Q: What does DFT (PBEsol) give for YNaS2 in R-3m?
A: The lowest Γ-point phonon frequency excluding acoustic modes (imaginary reported as negative) is 128.2 cm^-1, the directionally averaged lattice thermal conductivity κ_L at 300 K is 4.790 W/m·K, the κ_L perpendicular to c at 300 K is 6.027 W/m·K, the c-axis phonon thermal conductivity κ_ph at T = 300 K is 2.316 W/m·K and the isotopically pure lattice thermal conductivity κ_pure at 300 K, averaged over x, y and z is 4.807 W/m·K.

Task: estimate the r2SCAN meta-GGA result for CaTe in P63/mmc.
Answer: lowest Γ-point phonon frequency excluding acoustic modes (imaginary reported as negative) 84.75 cm^-1, directionally averaged lattice thermal conductivity κ_L at 300 K 5.025 W/m·K, κ_L perpendicular to c at 300 K 4.710 W/m·K, c-axis phonon thermal conductivity κ_ph at T = 300 K 5.654 W/m·K and isotopically pure lattice thermal conductivity κ_pure at 300 K, averaged over x, y and z 5.185 W/m·K

Q: What does PET-OMat-S+D3(BJ) (machine-learned potential) give for ordered Ba0.5Ca0.5As in P-6m2 (+2% strain along the [1-100] axis, no transverse cell relaxation)?
A: The lowest Γ-point phonon frequency excluding acoustic modes (imaginary reported as negative) is 77.72 cm^-1.

Task: estimate the AM05 result for wurtzite CdTe in P6_3mc (shear strain of +4.5% between the [11-20] and [1-100] directions).
Answer: lowest Γ-point phonon frequency excluding acoustic modes (imaginary reported as negative) 28.76 cm^-1

Task: estimate the HSE06 hybrid DFT result for LaAlSeS in Pm (+1.6% biaxial strain in the (001) plane, other dimensions held).
Answer: lowest Γ-point phonon frequency excluding acoustic modes (imaginary reported as negative) 118.5 cm^-1

Q: What does DFT (PBEsol) give for GeSi2 in Fddd?
A: The lowest Γ-point phonon frequency excluding acoustic modes (imaginary reported as negative) is -83.25 cm^-1.

Q: What does DFT (PBEsol) give for ScTe in P6_3/mmc (external pressure of 3 GPa)?
A: The lowest Γ-point phonon frequency excluding acoustic modes (imaginary reported as negative) is 82.22 cm^-1.

Task: estimate the r2SCAN meta-GGA result for Al4GeO8 in C2/m (+2% strain along the [100] axis, no transverse cell relaxation).
Answer: lowest Γ-point phonon frequency excluding acoustic modes (imaginary reported as negative) 171.7 cm^-1, average high-frequency dielectric constant 3.031 and directionally averaged long-wavelength refractive index 1.741

Task: estimate the r2SCAN meta-GGA result for GaTaTiC in P-3m1 (constrained to the HfTaGaC lattice).
Answer: lowest Γ-point phonon frequency excluding acoustic modes (imaginary reported as negative) 67.20 cm^-1

Q: What does HSE06+D3(BJ) give for LuSbI6 in C2?
A: The lowest Γ-point phonon frequency excluding acoustic modes (imaginary reported as negative) is 38.62 cm^-1.

Q: What does r2SCAN meta-GGA give for Ta2VRh in P4/mmm?
A: The lowest Γ-point phonon frequency excluding acoustic modes (imaginary reported as negative) is 101.5 cm^-1.

Q: What does DFT (PBEsol) give for Rh5Ag2 in I4/mmm (+3% strain along the [001] axis, no transverse cell relaxation)?
A: The lowest Γ-point phonon frequency excluding acoustic modes (imaginary reported as negative) is 60.78 cm^-1.

Q: What does DFT (PBEsol) give for Ge2Sn5Si in Cmm2 (+1.5% biaxial strain in the (001) plane)?
A: The lowest Γ-point phonon frequency excluding acoustic modes (imaginary reported as negative) is 41.25 cm^-1.

Task: estimate the DFT (PBEsol) result for BaLaNi2P2 in P-3m1 (on the lattice of BaLaNi2As2).
Answer: lowest Γ-point phonon frequency excluding acoustic modes (imaginary reported as negative) 66.16 cm^-1

Task: estimate the DFT (PBEsol) result for ordered Hf0.5Ti1.5Zn in P-3m1.
Answer: lowest Γ-point phonon frequency excluding acoustic modes (imaginary reported as negative) 83.86 cm^-1

Q: What does DFT (PBEsol) give for HgHf5 in P4/mmm?
A: The lowest Γ-point phonon frequency excluding acoustic modes (imaginary reported as negative) is 53.28 cm^-1.

Task: estimate the PET-OMat-S (machine-learned potential) result for Al2CuPS2 in I-4m2.
Answer: lowest Γ-point phonon frequency excluding acoustic modes (imaginary reported as negative) 84.66 cm^-1, directionally averaged lattice thermal conductivity κ_L at 300 K 7.643 W/m·K, κ_L perpendicular to c at 300 K 9.287 W/m·K, c-axis phonon thermal conductivity κ_ph at T = 300 K 4.354 W/m·K and isotopically pure lattice thermal conductivity κ_pure at 300 K, averaged over x, y and z 7.677 W/m·K

Task: estimate the PET-MAD-S 1.6 (machine-learned potential) result for CuTiGe in P-62m.
Answer: lowest Γ-point phonon frequency excluding acoustic modes (imaginary reported as negative) 107.3 cm^-1

Q: What does DFT (PBEsol) give for Ti2NbIn in Fm-3m?
A: The lowest Γ-point phonon frequency excluding acoustic modes (imaginary reported as negative) is 159.9 cm^-1, the e-ph coupling constant is 0.397 and the electronic MFP λ_e (T = 300 K) is 4.040 nm.

Q: What does MACE-MPA-0 (machine-learned potential) give for Cd2HgMgS4 in Pmm2?
A: The lowest Γ-point phonon frequency excluding acoustic modes (imaginary reported as negative) is 30.98 cm^-1.

Q: What does MACE-MPA-0 (machine-learned potential) give for SnCo2Zr2 in Cmmm?
A: The lowest Γ-point phonon frequency excluding acoustic modes (imaginary reported as negative) is 75.82 cm^-1.

Q: What does DFT (PBEsol) give for FeCa2O3 in Immm?
A: The lowest Γ-point phonon frequency excluding acoustic modes (imaginary reported as negative) is 175.5 cm^-1.

Task: estimate the r2SCAN+D3(BJ) result for LaBa2SbO6 in Fm-3m (constrained to the Ba2YSbO6 lattice).
Answer: lowest Γ-point phonon frequency excluding acoustic modes (imaginary reported as negative) -144.3 cm^-1, average high-frequency dielectric constant 4.021, directionally averaged long-wavelength refractive index 2.005 and n_e − n_o 0.000

Task: estimate the r2SCAN+D3(BJ) result for SbSeBr in P6_3mc.
Answer: lowest Γ-point phonon frequency excluding acoustic modes (imaginary reported as negative) 20.98 cm^-1

Q: What does r2SCAN meta-GGA give for Al2Ag2STeSe2 in C2 ((001) plane strained biaxially by +0.5%)?
A: The lowest Γ-point phonon frequency excluding acoustic modes (imaginary reported as negative) is 29.31 cm^-1, the average high-frequency dielectric constant is 6.289 and the directionally averaged long-wavelength refractive index is 2.508.

Task: estimate the SevenNet-0 (machine-learned potential) result for MgSiF6 in R-3.
Answer: lowest Γ-point phonon frequency excluding acoustic modes (imaginary reported as negative) 77.79 cm^-1

Q: What does DFT (PBEsol) give for Be2ZnHgS4 in P-42m?
A: The lowest Γ-point phonon frequency excluding acoustic modes (imaginary reported as negative) is 65.28 cm^-1, the average high-frequency dielectric constant is 6.610, the directionally averaged long-wavelength refractive index is 2.571 and the n_e − n_o is 0.064.

Q: What does PET-OMAD-S (machine-learned potential) give for TiSe in P6_3/mmc (ε_[0001] = -0.5%, uniaxial)?
A: The lowest Γ-point phonon frequency excluding acoustic modes (imaginary reported as negative) is 177.9 cm^-1.

Q: What does r2SCAN meta-GGA give for IrRu5CrTi in Amm2?
A: The lowest Γ-point phonon frequency excluding acoustic modes (imaginary reported as negative) is 103.2 cm^-1.

Task: estimate the PET-OMat-S (machine-learned potential) result for Pt7Ga in Fm-3m.
Answer: lowest Γ-point phonon frequency excluding acoustic modes (imaginary reported as negative) 30.29 cm^-1

Q: What does PET-MAD-S 1.6 (machine-learned potential) give for Cs3AuI2 in I4/mmm?
A: The lowest Γ-point phonon frequency excluding acoustic modes (imaginary reported as negative) is 16.38 cm^-1.

Task: estimate the r2SCAN meta-GGA result for alpha′-InAg3 (ε_[111] = +0.5%, uniaxial) (remark: doubtful: the k-mesh, or the interpolation on it, may be too coarse).
Answer: lowest Γ-point phonon frequency excluding acoustic modes (imaginary reported as negative) 88.83 cm^-1